Calculated properties

Calculations on Fe2MgBa2B2P4O18 (space group P1, No. 1) with HSE yield a calculated minimum direct band gap of 4.30 eV.

Calculations on BiAcK2Te4 (space group P2/m, No. 10) with r²SCAN shifted to the HSE06 gap+SOC yield a 589 nm refractive index for polarization 8° off the c-axis of 3.33, a refractive index n along [010] at λ = 589 nm of 4.27 and a refractive index at 589 nm nearly normal to the bc plane of 3.94.

With r²SCAN, we obtain for Ga2Pd8Si (space group C2/m, No. 12) a shortest Pd–Si bond length of 2.38 Å and a shortest Pd–Ga bond length of 2.47 Å.

With r²SCAN+rVV10, we obtain for C14H17ClO3S (space group P21, No. 4) a formation energy from the elements of -0.24 eV atom⁻¹.

Calculations on Ag4Y3Ca (space group P4/mmm, No. 123) with r²SCAN yield a density of states at the Fermi level of 0.60 per eV per atom.

With r²SCAN, we obtain for RhPd2Zn5 (space group I4/mmm) a mean Bader effective charge Q_B of Rh of -0.69 e, a mean Bader effective charge Q_B of Pd of -0.46 e and a mean Bader effective charge Q_B of Zn of 0.32 e.

With r²SCAN, we obtain for Nb4V2Mo3 (space group P-3m1) a site-resolved magnetic moment (V) of 0.93 μ_B.

With HSE, we obtain for Cr2Eu2FrF11 (space group I4/mmm, No. 139) a calculated minimum direct band gap of 3.01 eV.

Calculations on pyrochlore cadmium pyrotantalate with r²SCAN yield an average volume of cadmium atoms by Bader partitioning of 15.2 Å³, an average volume of tantalum atoms by Bader partitioning of 8.8 Å³ and an average volume of oxygen atoms by Bader partitioning of 13.2 Å³.

With r²SCAN+rVV10, we obtain for La2AuN (space group Pnma) an electric field gradient V_zz at N of -2.09 ×10²¹ V/m², an asymmetry parameter of the electric field gradient at N of 0.78, a size of the N NMR quadrupolar coupling C_Q of 1.03 MHz and a highest pure quadrupole resonance frequency of nitrogen of 0.973 MHz.

With r²SCAN, we obtain for LaNiPdAl (space group P63mc) a L* of 79, a CIE 1976 a* coordinate of -5, a b* value of 5 and a CIELAB chroma of 7.

With r²SCAN, we obtain for Ni15Cr2Y2 (space group R-3m, No. 166) an average volume of yttrium atoms by Bader partitioning of 14.0 Å³, an average volume of chromium atoms by Bader partitioning of 10.8 Å³ and an average volume of nickel atoms by Bader partitioning of 12.5 Å³.

With r²SCAN, we obtain for Na2SrTa2O7 (space group I4/mmm) an electric field gradient V_zz at Na of -1.14 ×10²¹ V/m², an asymmetry parameter of the electric field gradient at Na of 0.00, a size of the Na NMR quadrupolar coupling C_Q of 2.87 MHz, a highest pure quadrupole resonance frequency of sodium of 1.43 MHz, an electric field gradient V_zz at Sr of 1.62 ×10²¹ V/m² and an asymmetry parameter of the electric field gradient at Sr of 0.00.

With r²SCAN, we obtain for Y3Mg2Au3 (space group P63/mcm) an atomic volume of 23.2 Å^3/atom.

With r²SCAN, we obtain for PtMg3Ba (space group Pm-3m, No. 221) an interband contribution to ε_2 at 3 eV of 9.6 and an interband contribution to ε_2 at 5 eV of 3.1.

Calculations on Bi2Pd8Sc (space group C2/m, No. 12) with r²SCAN yield an ε_1 at 633 nm of -3.5 and an imaginary part of the relative permittivity at 633 nm of 24.